{"compound": "2H-CdSe (P6₃mc) with Br substituting for 2.78% of the Se, 4.9×10²⁰ cm⁻³", "system": "periodic array of neutral dopants, at the undoped r2SCAN+rVV10 lattice, no spin-orbit coupling", "method": "TASK on r²SCAN geometries", "remark": "the same calculation in HSE06 missed its lab check", "optical bandgap increase with EF raised rigidly in the undoped host bands to give the same electron count [eV]": 1.101, "optical effective mass for the same electron doping modeled by a rigid Fermi-level shift in the undoped host [m₀]": 0.341, "unscreened plasma frequency ħω_p (rigid-band model of the undoped host, same electron density) [eV]": 1.41}
{"compound": "Cd-doped GaAlAs₂ (P-4m2, 6.25% of Ga sites substituted, 6.8×10²⁰ cm⁻³)", "system": "ordered alloy, periodic array of neutral dopants, at the undoped r2SCAN lattice, no spin-orbit coupling", "method": "LAK on r²SCAN geometries", "remark": "the same calculation in HSE06 missed its lab check", "upward shift of the absorption onset energy [eV]": 0.189, "optical m* for p-type carriers [m₀]": 0.537, "Drude plasma frequency [eV]": 1.33}